| compound | symmetry | case | theory | remark | A<sub>iso</sub>(²⁹Si) [MHz] | anisotropic ²⁹Si hyperfine constant b (A∥ = a + 2b) [MHz] |
|---|---|---|---|---|---|---|
| 3C-SiC | F-43m, No. 216 | complex formed by a C monovacancy and a Si monovacancy (VC–VSi), 3C polytype, charge -1, spin 1/2, about Cs symmetry, nucleus: Si with 4 C at 1.88 to 1.89 Å, 4.62 Å from the atom with the most spin | DD-PBE0 on HSE06 geometries | the isotropic part lacks core polarization | -4.91 | -0.90 |
| Si | - | Os interstitial defect (Os<sub>i</sub>), charge 0, spin 1, about Td symmetry, nucleus: Si with 4 Si at 2.35 to 2.36 Å, 5.95 Å from the atom with the most spin, mean of 12 alike | PBEsol on HSE06 geometries | the isotropic part lacks core polarization | -4.78 | -0.40 |